Computed values

Q: What does PBEsol give for Sc2SnN [R-3m]?
A: The lowest optical phonon at the zone centre (negative if imaginary) is 98.26 cm⁻¹.

Q: What does SevenNet-l3i5 (machine-learned potential) give for LaNb<sub>2</sub>O<sub>6</sub> [C2/m]?
A: The lowest optical phonon at the zone centre (negative if imaginary) is 75.49 cm⁻¹.

Q: What does PET-OMAD-S (machine-learned potential) give for TaW<sub>2</sub>Mo [Fm-3m]?
A: The lowest optical phonon at the zone centre (negative if imaginary) is 161.5 cm⁻¹.

Task: estimate the MACE-MPA-0 (machine-learned potential) result for SrCu<sub>2</sub>Se<sub>2</sub> [P-3m1].
Answer: lowest optical phonon at the zone centre (negative if imaginary) 47.28 cm⁻¹

Q: What does PBEsol give for Mg<sub>3</sub>YCu<sub>3</sub> [P6<sub>3</sub>/m]?
A: The lowest optical phonon at the zone centre (negative if imaginary) is 48.27 cm⁻¹.

Q: What does PET-OMat-S (machine-learned potential) give for TaCoAl<sub>2</sub> [P4/mmm]?
A: The lowest optical phonon at the zone centre (negative if imaginary) is 136.5 cm⁻¹.

Q: What does PBEsol give for RuCoNi [I4mm]?
A: The lowest optical phonon at the zone centre (negative if imaginary) is 176.5 cm⁻¹.

Task: estimate the PBEsol result for CaCo<sub>4</sub>Sn<sub>6</sub> [I-42m].
Answer: lowest optical phonon at the zone centre (negative if imaginary) 62.95 cm⁻¹